{"compound": "Hf2SnSe6", "system": "neutral Se-on-Sn antisite in a sheet, 36-atom cell", "method": "HSEsol", "calculated widest band gap in the vicinity of the Fermi level [eV]": 1.236, "calculated occupied-unoccupied gap [eV]": 1.236}